{"formula": "Li3Sc2As3", "sg": "R-3m, rhombohedral", "xc": "r2SCAN meta-GGA", "atomic volume [Å^3/atom]": 17.0}
{"formula": "LuTaRu6B", "sg": "F-43m, cubic", "xc": "r2SCAN meta-GGA", "atomic volume [Å^3/atom]": 14.2}